Crystal & Space group & Method & Remark & Result \\
\hline
CaTiTeO6 & P312 & DFT (PBEsol) & - & E_form -2.31 eV atom⁻¹ \\
Cs2KNaOI2 & Immm & MACE-MPA-0 (machine-learned potential) & - & B0 14 GPa \\
W2ZnO4 & Fd-3m & TPSS & doubtful: it includes the strain energy of another functional's geometry & E_form -1.20 eV atom⁻¹ \\
VTa4NbC6 & P3m1 & PET-MAD-S 1.6 (machine-learned potential) & - & E_form -0.69 eV atom⁻¹ \\